Simulation summary

[transition-state theory on optB88-vdW//r2SCAN+rVV10] bare W(110) slab, MoOCl4 adsorbed on a full inhibitor layer of pyridine (bound by pyridine → C5H4N* + ½ H2; 4.7 per nm²), less one molecule per cell,, A = 1.48 nm², P = 10 Pa (remark: not checked against measurements; the inhibitors move aside, over an unknown barrier; with estimated vibrations): log10 of the equilibrium fractional coverage by the intact molecule, ignoring reactions (400 °C) = 0.0
[transition-state theory on r2SCAN+rVV10] amorphous SiO2 with 4.1×10¹⁴ OH/cm², tetrakis(tert-butoxo)hafnium adsorbed on a full inhibitor layer of (dimethylamino)trimethylsilane (bound by SiMe3(NMe2) + H* → SiC3H9* + C2H7N; 2.8 per nm²), less one molecule per cell,, A = 1.45 nm², P = 10 Pa (remark: not checked against measurements; one patch of a glass that a learned potential made; the slab has a lower form; with estimated vibrations): log10 of the equilibrium fractional coverage by the intact molecule, ignoring reactions (250 °C) = -8.7
[transition-state theory on optB88-vdW//r2SCAN+rVV10] bare Ru(0001), H2 adsorbed on a full inhibitor layer of hexafluoroacetylacetone (enol) (bound by Hhfac → C5HO2F6* + ½ H2; 2.5 per nm²), 1.57 nm² cell, gas at 10 Pa (remark: r2SCAN+rVV10 missed its lab check on layers' densities and losses; the adsorbed molecule has a nearly broken bond): log10 of the equilibrium fractional coverage by the intact molecule, ignoring reactions (250 °C) = -8.9
[transition-state theory on optB88-vdW//r2SCAN+rVV10] amorphous Si3N4 with surface densities of 4.3 NH2 and 4.3 NH per nm², RuO4 adsorbed on a full inhibitor layer of HCOOH (bound by HCOOH + NH2* → CHO2* + NH3; 4.3 per nm²), less one molecule per cell,, A = 1.16 nm², P = 10 Pa (remark: not checked against measurements; one patch of a glass that a learned potential made; the slab has a lower form; with estimated vibrations): log10 of the equilibrium fractional coverage by the intact molecule, ignoring reactions (250 °C) = -5.5
[transition-state theory on optB88-vdW//r2SCAN+rVV10] amorphous Al2O3 with 7.2×10¹⁴ OH/cm², bis(tert-butylimido)bis(dimethylamido)molybdenum adsorbed on a full inhibitor layer of butylphosphonic acid (bound by BuPO3H2 + OH* → PC4H10O3* + H2O; 5.4 per nm²), less one molecule per cell,, A = 1.11 nm², P = 10 Pa (remark: not checked against measurements; crowded by its periodic images; one patch of a glass that a learned potential made; the reference layer relaxed to a lower form; the slab has a lower form; with estimated vibrations): log10 of the equilibrium fractional coverage by the intact molecule, ignoring reactions (250 °C) = -4.4